When CsLiSnCl6 (P312) is calculated with MACE-MPA-0+D3(BJ) (machine-learned potential), the shear modulus (Hill average) is 6.42 GPa, the Young's modulus (Hill average) is 16.77 GPa, the elastic constant C11 is 29.00 GPa, the elastic constant C12 is 12.62 GPa, the elastic constant C13 is 9.89 GPa and the elastic constant C33 is 15.27 GPa.
When AuAlSe2 (C2/m) is calculated with MACE-MPA-0 (machine-learned potential), the shear modulus (Hill average) is 17.60 GPa, the Young's modulus (Hill average) is 48.34 GPa, the Poisson's ratio (Hill average) is 0.373, the longitudinal speed of sound in a polycrystal is 3.595 km/s, the transverse speed of sound in a polycrystal is 1.616 km/s and the elastic Debye temperature is 189.4 K.
When Ag2In4BiSbTe4 (C222) is calculated with LDA, the shear modulus (Hill average) is 16.42 GPa, the Young's modulus (Hill average) is 44.06 GPa, the highest zone-centre vibration of the computed cell is 179.4 cm⁻¹, the Poisson's ratio (Hill average) is 0.342, the longitudinal speed of sound in a polycrystal is 3.300 km/s and the transverse speed of sound in a polycrystal is 1.617 km/s.
We ran PET-OMAD-S (machine-learned potential) on Sc2Ti2SiGe (Imma) and found that its shear modulus (Hill average) is 54.75 GPa, its Young's modulus (Hill average) is 137.3 GPa, its highest zone-centre vibration of the computed cell is 319.3 cm⁻¹, its energy of mixing from ScTiSi and ScTiGe in the P4/nmm structure is 1.014 meV/atom, its Poisson's ratio (Hill average) is 0.254 and its longitudinal speed of sound in a polycrystal is 6.098 km/s.
When Mg4La4BiSb3O2 (Amm2) is calculated with MACE-MPA-0 (machine-learned potential), the shear modulus (Hill average) is 28.71 GPa, the Young's modulus (Hill average) is 74.00 GPa, the highest zone-centre vibration of the computed cell is 274.5 cm⁻¹, the energy of mixing from Mg2La2Sb2O and Mg2La2Bi2O in the I4/mmm structure is 4.034 meV/atom, the Poisson's ratio (Hill average) is 0.289 and the longitudinal speed of sound in a polycrystal is 3.952 km/s.
We ran MACE-MPA-0+D3(BJ) (machine-learned potential) on Mg2Al2Se3Te2 (P-3m1) and found that its shear modulus (Hill average) is 18.37 GPa, its Young's modulus (Hill average) is 47.27 GPa, its elastic constant C11 is 84.59 GPa, its elastic constant C12 is 32.30 GPa, its elastic constant C13 is 13.02 GPa and its elastic constant C33 is 57.96 GPa.
We ran PET-OMAD-S (machine-learned potential) on Pb4Sn4Se2Te5S (C2/m) and found that its shear modulus (Hill average) is 23.66 GPa, its Young's modulus (Hill average) is 60.98 GPa, its highest zone-centre vibration of the computed cell is 153.5 cm⁻¹, its Poisson's ratio (Hill average) is 0.289, its longitudinal speed of sound in a polycrystal is 3.292 km/s and its transverse speed of sound in a polycrystal is 1.794 km/s.
When Ga2Se5 (C2/m) is calculated with PET-MAD-S 1.6+D3(BJ) (machine-learned potential), the shear modulus (Hill average) is 15.55 GPa, the Young's modulus (Hill average) is 37.95 GPa and the Poisson's ratio (Hill average) is 0.221.
We ran PET-MAD-S 1.6 (machine-learned potential) on Mo4N3 (Imm2) and found that its shear modulus (Hill average) is 135.2 GPa, its Young's modulus (Hill average) is 350.5 GPa and its Poisson's ratio (Hill average) is 0.297.
We ran rigid-ion Morse (force field) on Al4ZrTi2O12 (R-3) and found that its shear modulus (Hill average) is 122.6 GPa, its Young's modulus (Hill average) is 316.8 GPa, its elastic constant C11 is 428.1 GPa, its elastic constant C12 is 191.5 GPa, its elastic constant C13 is 160.2 GPa and its elastic constant C33 is 406.6 GPa.
When Al2V2O7 (C2/c) is calculated with MACE-MPA-0 (machine-learned potential), the shear modulus (Hill average) is 43.48 GPa, the Young's modulus (Hill average) is 115.3 GPa, the Poisson's ratio (Hill average) is 0.326, the longitudinal speed of sound in a polycrystal is 7.011 km/s, the transverse speed of sound in a polycrystal is 3.559 km/s and the elastic Debye temperature is 522.0 K.
We ran MACE-MPA-0 (machine-learned potential) on MoPt5 (Cmmm) and found that its shear modulus (Hill average) is 90.23 GPa, its Young's modulus (Hill average) is 242.8 GPa, its Poisson's ratio (Hill average) is 0.345, its longitudinal speed of sound in a polycrystal is 4.481 km/s, its transverse speed of sound in a polycrystal is 2.177 km/s and its elastic Debye temperature is 291.6 K.